Simulation summary

* thortveitite-type Cd2As2O7: AFQMC on cohesion (with the RPA's size correction) atomisation energy per atom calculated with AFQMC 3.98 eV/atom, correlation share of E_coh 50 %